Calculated properties

Formula	Space group	System	Theory	Remark	d_min(Zr–N) at peak stress (neighbor pairs of the unstrained lattice) [Å]	Longest Zr-N distance at maximum stress among pairs that are neighbours in the undeformed lattice [Å]
ZrN	Fm-3m	under a constant hydrostatic pressure of 8 GPa, in tension along [100], other stresses relaxed, stress and strain counted from the hydrostatic state	r²SCAN	past the first instability in r2SCAN	2.23	2.58